First-principles data

4H-SnS2 / r2SCAN+rVV10 and r2SCAN / electron Frohlich coupling 0.852 / electron polaron binding 32 meV / electron polaron mass 0.47 m_e / hole Frohlich coupling 1.71 / hole polaron binding 65 meV / hole polaron mass 2.1 m_e
Sr5(AsO4)3Cl (space group P63/m) / r²SCAN / electron Frohlich coupling 3.03 / electron polaron binding 131 meV / electron polaron mass 0.86 m_e / mean longitudinal polar phonon 42 meV
monoclinic Sb3O4Cl (space group P2/c, #13) / r²SCAN / electron Frohlich coupling 3.69 / electron polaron binding 138 meV / electron polaron mass 2.1 m_e / mean longitudinal polar phonon 36 meV
orthorhombic ordered Sr0.5Ca1.5Ge (space group Pmc2_1, #26) / r²SCAN / electron Frohlich coupling 0.568 / electron polaron binding 12 meV / electron polaron mass 0.30 m_e / hole Frohlich coupling 0.897 / hole polaron binding 19 meV / hole polaron mass 0.63 m_e
Ba2CaO3 (space group P-3m1) / r²SCAN / electron Frohlich coupling 2.76 / electron polaron binding 157 meV / electron polaron mass 1.0 m_e / hole Frohlich coupling 6.00 / mean longitudinal polar phonon 55 meV
LiPb2B5O10 (space group P21/m) / r²SCAN / electron Frohlich coupling 4.59 / electron polaron binding 180 meV / electron polaron mass 2.3 m_e / hole Frohlich coupling 8.52 / mean longitudinal polar phonon 37 meV
orthorhombic Ta2Ca3O8 (space group Cmce, #64) / r²SCAN / electron Frohlich coupling 2.01 / electron polaron binding 135 meV / electron polaron mass 0.78 m_e / hole Frohlich coupling 5.84 / mean longitudinal polar phonon 65 meV
SiAsSe3 (space group R-3) / r2SCAN+rVV10 and r2SCAN / electron Frohlich coupling 0.889 / electron polaron binding 18 meV / electron polaron mass 0.59 m_e / hole Frohlich coupling 1.31 / hole polaron binding 27 meV / mean longitudinal polar phonon 20 meV
Ca2H3Br (space group P-3m1) / r²SCAN / electron Frohlich coupling 1.81 / electron polaron binding 148 meV / electron polaron mass 1.0 m_e / hole Frohlich coupling 1.25 / hole polaron binding 98 meV / hole polaron mass 0.37 m_e
monoclinic HfPN3 (space group C2/c, #15) / r²SCAN / electron Frohlich coupling 1.44 / electron polaron binding 113 meV / electron polaron mass 1.1 m_e / hole Frohlich coupling 1.81 / hole polaron binding 145 meV / hole polaron mass 2.0 m_e
trigonal Bi4Mg5Ba (space group P-3m1, #164) / r2SCAN+rVV10 and r2SCAN / electron Frohlich coupling 0.580 / electron polaron binding 12 meV / electron polaron mass 0.33 m_e / hole Frohlich coupling 0.541 / hole polaron binding 11 meV / mean longitudinal polar phonon 20 meV
SrSc2F8 (space group C2/m) / r²SCAN / electron Frohlich coupling 10.9 / hole Frohlich coupling 10.7 / mean longitudinal polar phonon 58 meV
orthorhombic ZnSrO2 (space group Pnma, #62) / r²SCAN / electron Frohlich coupling 1.65 / electron polaron binding 97 meV / electron polaron mass 0.46 m_e / hole Frohlich coupling 5.49 / hole polaron binding 351 meV / mean longitudinal polar phonon 58 meV